Calculated properties

Q: What does PET-OMAD-S (machine-learned potential) give for MoTa2NbC4 (Pmm2) (at 5 GPa)?
A: The atomic volume is 10.8 A^3/atom.

Q: What does HSE06@PBE give for tetragonal ordered KTa0.5Nb0.5O3 (P4/mmm) (biaxial ε∥ = +1%, (001) plane)?
A: The computed band gap is 3.43 eV.
When unstrained KTa0.5Nb0.5O3 (alloy) is measured, the band gap is 3.6 eV.

Task: estimate the PET-OMAD-S (machine-learned potential) result for monoclinic LuScN2 (C2/m).
Answer: softest optical mode frequency at q = 0 (negative if unstable) 125.1 cm-1

Q: What does DFT-PBE give for orthorhombic SrPbTi2O6 (Pmm2)?
A: The density is 5.816 g/cm^3, the mean distance to the closest neighbouring atom is 1.996 Å, the unit-cell parameter a is 3.821 Å, the cell parameter along the b axis is 7.681 Å, the length of lattice vector c is 4.734 Å and the Ti-site bond length averaged over the 6 nearest neighbours is 2.112 Å.